DFT results

compound  symmetry  case  method  substitution energy [eV]
Ge6Ta2W  No. 21  bismuth on the germanium site (BiGe) (next to 5 Ge, 2 Ta and 3 W), on 1 of 24 sublattice sites  DFT (PBEsol)  2.43
Ca2GaIn8  No. 65  tin on the indium site (SnIn) (site 3 of 3), on 1 of 24 sublattice sites  r2SCAN+D3(BJ)-ATM  0.18